{"compound": "Mg2Pd3As2", "space_group": "C2/m", "method": "r2SCAN meta-GGA", "density of electronic states g(E) within roughly 0.2 eV on either side of the Fermi level [states/eV per atom]": 0.362}
{"compound": "monoclinic Sb2AsS2", "space_group": "C2/m", "system": "substitutional Na impurity at the Sb site (5-fold site), 1/12 substitution", "method": "vdW-DF2", "remark": "doubtful: it includes the strain energy of another functional's geometry", "substitution energy [eV]": -1.12}
{"compound": "tetragonal ordered Ge0.25Si0.75", "space_group": "P-4m2", "system": "neutral Ge vacancy (site 1 of 2), Si-rich case, periodic cell with 48 atoms", "method": "DFT (PBEsol)", "remark": "doubtful: a label or description may not fit the structure that was computed", "ΔEf [eV]": 2.76}
{"compound": "cubic PtSrGe(001) surface", "space_group": "P213", "system": "film thickness 9.9 Å", "method": "PET-MAD-S 1.6 (machine-learned potential)", "surface energy σ [J/m²]": 1.03}
{"compound": "CdZn3Se2Te2", "space_group": "R3m", "method": "Stillinger-Weber (force field)", "bulk modulus K [GPa]": 61}
{"compound": "monoclinic Ga2HgS2Se2", "space_group": "C2", "system": "neutral Ga vacancy (site 2 of 2), 35-atom simulation cell, with respect to the elemental phases", "method": "PET-OMat-S (machine-learned potential)", "ΔEf [eV]": 3.30}
{"compound": "monoclinic NiPdPt2Fe2", "space_group": "Cm", "method": "HSE06 hybrid DFT", "net magnetization [μ_B/atom]": 1.51}
{"compound": "hexagonal InPdTi(10-10) surface", "space_group": "P63/mmc", "system": "film thickness 4.0 Å", "method": "HSE06 hybrid DFT", "density of electronic states g(E) within roughly 0.2 eV on either side of the Fermi level [states/eV per atom]": 0.872}
{"compound": "tetragonal ordered AlAs0.25Sb0.75", "space_group": "I-42m", "system": "neutral Al vacancy (site 2 of 2), 32-atom simulation cell, with respect to the elemental phases", "method": "r2SCAN meta-GGA", "ΔEf [eV]": 3.17}
{"compound": "monoclinic BiMoTi4(010) surface", "space_group": "C2/m", "system": "film thickness 3.4 Å", "method": "r2SCAN meta-GGA", "⟨dNN⟩ [angstrom]": 2.564, "distance between the top and bottom atomic planes of the slab [angstrom]": 2.678, "shortest nearest-neighbor distance [angstrom]": 2.487}
{"compound": "orthorhombic Sc2SiGeO7", "space_group": "Imma", "method": "DFT (PBEsol)", "strong-absorption onset (α = 10 μm⁻¹) [eV]": 4.651, "reflectivity R(λ = 589 nm) [%]": 14.63, "n(589 nm)": 2.239, "optical constant k at λ = 589 nm": 0.000, "n(193 nm)": 2.408, "optical constant k at λ = 193 nm": 1.218}
{"compound": "hexagonal Sn3Zr5S", "space_group": "P63/mcm", "system": "neutral Zr vacancy (8-fold site), supercell size: 36 atoms", "method": "DFT (PBEsol)", "density of electronic states g(E) within roughly 0.4 eV on either side of the Fermi level [states/eV per atom]": 0.592}
{"compound": "tetragonal AlCuLaSi2", "space_group": "I-4m2", "system": "neutral Al vacancy, supercell size: 25 atoms", "method": "HSE06 hybrid DFT", "density of electronic states g(E) within roughly 0.4 eV on either side of the Fermi level [states/eV per atom]": 0.362}
{"compound": "tetragonal AlZn3La(100) surface", "space_group": "I4mm", "system": "film thickness 8.6 Å", "method": "r2SCAN meta-GGA", "density of electronic states g(E) within roughly 0.2 eV on either side of the Fermi level [states/eV per atom]": 0.524}
{"compound": "Pb5Se3Te2", "space_group": "Immm", "system": "(010) surface, 6.3 Å film", "method": "r2SCAN meta-GGA", "surface energy σ [J/m²]": 0.14}
{"compound": "Al2Co3Mg", "system": "(110) thin film, thickness ~8 Å, Ga replacing the outermost Al atoms", "method": "DFT (PBEsol)", "⟨dNN⟩ [angstrom]": 2.425, "thickness d from the bottommost to the topmost atom [angstrom]": 6.743, "distance from a substituent to the closest unsubstituted atom of the slab [angstrom]": 2.393}
{"compound": "trigonal SnAl3IrY3Ge", "space_group": "P3", "method": "HSE06 hybrid DFT", "density of electronic states g(E) within roughly 0.4 eV on either side of the Fermi level [states/eV per atom]": 0.223}
{"compound": "rhombohedral AcNaPo2(11-20) surface", "space_group": "R-3m", "system": "film thickness 4.8 Å", "method": "HSE06 hybrid DFT", "ionisation energy [eV]": 5.28}
{"compound": "cubic InCu2Hf(110) surface", "space_group": "Fm-3m", "system": "film thickness 8.9 Å", "method": "DFT-LDA", "density of electronic states g(E) within roughly 0.2 eV on either side of the Fermi level [states/eV per atom]": 0.477}
{"compound": "monoclinic IrK4O4", "space_group": "C2/m", "system": "substitutional F impurity at the O site, 1/16 substitution", "method": "HSE06 hybrid DFT", "remark": "doubtful", "calculated maximum gap around the Fermi energy [eV]": 1.946, "calculated E_gap (HOMO-LUMO) [eV]": 1.946, "net spin magnetisation per cell [Bohr magnetons]": 11}
{"compound": "orthorhombic Pt2YSi", "space_group": "Pnma", "method": "DFT-LDA", "density of electronic states g(E) within roughly 0.4 eV on either side of the Fermi level [states/eV per atom]": 0.376}
{"compound": "tetragonal Al4InAu3Ca2", "space_group": "P-4m2", "system": "neutral N interstitial, 30-atom simulation cell, with respect to the elemental phases", "method": "BEEF-vdW", "remark": "doubtful: it includes the strain energy of another functional's geometry", "ΔEf [eV]": -0.25}
{"compound": "tetragonal Al2NiTi(110) surface", "space_group": "P4/mmm", "system": "film thickness 4.0 Å", "method": "DFT (PBEsol)", "⟨dNN⟩ [angstrom]": 2.486, "distance between the top and bottom atomic planes of the slab [angstrom]": 2.023, "shortest nearest-neighbor distance [angstrom]": 2.428}
{"compound": "orthorhombic CoHfSi", "space_group": "Pnma", "system": "substitutional Al impurity at the Co site, 12.5% Al substitution", "method": "r2SCAN meta-GGA", "density of electronic states g(E) within roughly 0.4 eV on either side of the Fermi level [states/eV per atom]": 0.585}